First-principles data

compound, symmetry, system, method, result
tetragonal Al2Cr, "I41/amd, #141", "(001) slab, 17.3 Å slab", DFT (PBEsol), work function 4.59 eV
monoclinic O4SrW, "C2/c, #15", "Ge at the W position (Ge_W), 1/4 substitution", DFT (PBEsol), net spin magnetization integrated over the cell 2 Bohr magnetons; largest on-site spin moment 0.418 Bohr magnetons
V5MnFe4, P4/mmm, "(110) surface, 4.0 Å film", DFT (PBEsol), work function 4.73 eV
hexagonal Nb2RhV3, "P63/mmc, #194", -, DFT (PBEsol), DOS within ~0.4 eV of E_F 1.052 states/eV per atom; Hill shear modulus 82.32 GPa; E_Hill 219.5 GPa; single-crystal elastic constant C11 321.8 GPa; single-crystal elastic constant C12 152.1 GPa; single-crystal elastic constant C13 169.5 GPa